Q: What does DFT (PBEsol) give for the (001) surface of NaLaO2 (I41/amd) (8.5 Å film)?
A: The mean NN distance is 2.373 Å, the slab thickness between the outermost nuclei is 5.766 Å and the shortest interatomic contact is 2.321 Å.

Q: What does DFT (PBEsol) give for the (100) surface of LaSbTe (P4/nmm) (6.5 Å film)?
A: The mean NN distance is 3.109 Å, the slab thickness between the outermost nuclei is 4.397 Å and the shortest interatomic contact is 3.049 Å.

Task: estimate the DFT (PBE) result for a (100)-oriented tetragonal KMgSb surface (P4/nmm) (19.4 Å film).
Answer: mean NN distance 3.124 Å, slab thickness between the outermost nuclei 17.06 Å and shortest interatomic contact 2.780 Å

Q: What does DFT (PBEsol) give for a (001)-oriented tetragonal Zr2N surface (P42/mnm) (6.6 Å film)?
A: The mean NN distance is 2.133 Å, the slab thickness between the outermost nuclei is 4.693 Å and the shortest interatomic contact is 2.039 Å.

Q: What does PBE+D3(BJ) give for a free-standing 2D crystal of triclinic HgSbS3 (P-1) (1 layer)?
A: The mean NN distance is 2.387 Å, the out-of-plane distance between the outermost atoms is 5.199 Å, the a-axis length is 6.475 Å and the unit-cell parameter b is 6.495 Å.

Task: estimate the DFT (PBEsol) result for a (11-20)-oriented 2H-GaP surface (9.6 Å film).
Answer: mean NN distance 2.327 Å, slab thickness between the outermost nuclei 8.012 Å and shortest interatomic contact 2.291 Å

Q: What does DFT (PBEsol) give for a (10-10)-oriented trigonal Zr2NbC2N surface (P-3m1) (5.6 Å film)?
A: The mean NN distance is 2.096 Å, the slab thickness between the outermost nuclei is 4.295 Å and the shortest interatomic contact is 2.045 Å.

Task: estimate the DFT (PBEsol) result for a (100)-oriented orthorhombic Ni2Si surface (9.8 Å film).
Answer: mean NN distance 2.288 Å, slab thickness between the outermost nuclei 9.014 Å and shortest interatomic contact 2.250 Å

Q: What does DFT (PBE) give for a (110)-oriented monoclinic WMoGe2Si2 surface (C2/m) (12.2 Å film)?
A: The mean NN distance is 2.604 Å, the slab thickness between the outermost nuclei is 11.18 Å and the shortest interatomic contact is 2.534 Å.

Q: What does r²SCAN+D3(BJ) give for a free-standing 2D crystal of γ-GaSe (1 layer)?
A: The mean NN distance is 2.445 Å, the out-of-plane distance between the outermost atoms is 4.755 Å and the a-axis length is 3.752 Å.

Task: estimate the DFT (PBE) result for a (010)-oriented monoclinic LiCoF4 surface (P21/c) (4.8 Å film) (remark: not the ground state).
Answer: mean NN distance 1.843 Å, slab thickness between the outermost nuclei 4.368 Å and shortest interatomic contact 1.798 Å

Task: estimate the DFT-LDA result for the (001) surface of Ba2IrO4 (I4/mmm) (13.1 Å film).
Answer: mean NN distance 2.189 Å, slab thickness between the outermost nuclei 10.58 Å and shortest interatomic contact 1.981 Å

Q: What does DFT (PBEsol) give for a (100)-oriented monoclinic CoPdGeSi surface (P21) (9.4 Å film)?
A: The mean NN distance is 2.378 Å, the slab thickness between the outermost nuclei is 7.856 Å and the shortest interatomic contact is 2.298 Å.

Q: What does DFT (PBE) give for a (010)-oriented orthorhombic KScBr4 surface (Cmmm) (21.2 Å film)?
A: The mean NN distance is 2.757 Å, the slab thickness between the outermost nuclei is 19.83 Å and the shortest interatomic contact is 2.596 Å.

Task: estimate the DFT (PBEsol) result for a (11-20)-oriented WC-type MoN surface (8.5 Å film).
Answer: mean NN distance 2.104 Å, slab thickness between the outermost nuclei 6.988 Å and shortest interatomic contact 2.062 Å

Task: estimate the PBE+D3(BJ) result for a free-standing 2D crystal of monoclinic WMoS4 (Cm) (1 layer).
Answer: mean NN distance 2.405 Å, out-of-plane distance between the outermost atoms 3.145 Å, a-axis length 3.156 Å and unit-cell parameter b 5.467 Å

Q: What does DFT (PBE) give for a (001)-oriented Pd surface (5.9 Å film)?
A: The mean NN distance is 2.770 Å, the slab thickness between the outermost nuclei is 3.887 Å and the shortest interatomic contact is 2.770 Å.

Q: What does rev-vdW-DF2 give for a free-standing 2D crystal of trigonal Pb3Si2C3 (P3m1) (1 layer)?
A: The mean NN distance is 2.048 Å, the out-of-plane distance between the outermost atoms is 12.13 Å and the a-axis length is 3.260 Å.

Q: What does DFT (PBEsol) give for a (010)-oriented FeB-type HfSi surface (Pnma) (7.5 Å film)?
A: The mean NN distance is 2.523 Å, the slab thickness between the outermost nuclei is 5.779 Å and the shortest interatomic contact is 2.393 Å.

Task: estimate the DFT (PBE) result for a (11-20)-oriented trigonal AlBN2 surface (P3m1) (7.1 Å film).
Answer: mean NN distance 1.630 Å, slab thickness between the outermost nuclei 6.370 Å and shortest interatomic contact 1.415 Å

Task: estimate the DFT (PBE) result for a (110)-oriented cubic PdAu surface (Pm-3m) (13.7 Å film).
Answer: mean NN distance 2.780 Å, slab thickness between the outermost nuclei 11.42 Å and shortest interatomic contact 2.769 Å

Task: estimate the DFT (PBE) result for a (010)-oriented orthorhombic NbWMo surface (Fmm2) (6.8 Å film).
Answer: mean NN distance 2.734 Å, slab thickness between the outermost nuclei 4.641 Å and shortest interatomic contact 2.694 Å

Q: What does DFT (PBEsol) give for a (010)-oriented orthorhombic WMo3 surface (Immm) (8.9 Å film)?
A: The mean NN distance is 2.646 Å, the slab thickness between the outermost nuclei is 6.509 Å and the shortest interatomic contact is 2.642 Å.

Task: estimate the DFT-LDA result for the (111) surface of Mg3Cd (Pm-3m) (5.0 Å film).
Answer: mean NN distance 3.059 Å, slab thickness between the outermost nuclei 2.656 Å and shortest interatomic contact 3.055 Å

Q: What does DFT (PBEsol) give for a (10-10)-oriented δ′-NbN surface (5.1 Å film)?
A: The mean NN distance is 2.114 Å, the slab thickness between the outermost nuclei is 3.774 Å and the shortest interatomic contact is 2.099 Å.

Q: What does r²SCAN+D3(BJ) give for a free-standing 2D crystal of monoclinic HfTiS4 (P2/m) (2 layers)?
A: The mean NN distance is 2.452 Å, the out-of-plane distance between the outermost atoms is 8.684 Å and the mean interlayer distance is 5.807 Å.

Q: What does DFT (PBEsol) give for a (10-10)-oriented hexagonal MgCdZnTe3 surface (P63mc) (7.7 Å film)?
A: The mean NN distance is 2.677 Å, the slab thickness between the outermost nuclei is 5.909 Å and the shortest interatomic contact is 2.530 Å.

Q: What does PBE+D3(BJ) give for a free-standing 2D crystal of monoclinic NbWN2Cl2 (Cm) (1 layer)?
A: The mean NN distance is 2.185 Å, the out-of-plane distance between the outermost atoms is 2.874 Å, the a-axis length is 3.096 Å and the unit-cell parameter b is 5.372 Å.

Q: What does rev-vdW-DF2 give for a free-standing 2D crystal of orthorhombic PbO (Pmn21) (1 layer)?
A: The mean NN distance is 2.242 Å, the out-of-plane distance between the outermost atoms is 2.788 Å and the a-axis length is 3.520 Å.

Task: estimate the DFT (PBEsol) result for the (110) surface of AlN (F-43m) (9.3 Å film).
Answer: mean NN distance 1.847 Å, slab thickness between the outermost nuclei 7.721 Å and shortest interatomic contact 1.787 Å

Q: What does DFT (PBE) give for a (11-20)-oriented rhombohedral K4ZnCSe surface (R3m) (13.8 Å film)?
A: The mean NN distance is 2.619 Å, the slab thickness between the outermost nuclei is 11.44 Å and the shortest interatomic contact is 1.849 Å.

Task: estimate the DFT (PBE) result for the (0001) surface of alpha-Ti (P63/mmc) (4.6 Å film).
Answer: mean NN distance 2.661 Å, slab thickness between the outermost nuclei 2.052 Å and shortest interatomic contact 2.661 Å